DFT results

- BiPdCa, thin film exposing the (110) face, about 7 Å thick, with Sr for the outermost Ca: PBEsol (remark: doubtful) electronic density of states near the Fermi level (within about 0.2 eV) 0.706 states/eV per atom
- tetragonal LaMg₄Ca₃ (#123), (110) slab, 8.3 Å film: r2SCAN surface energy γ 0.68 J/m²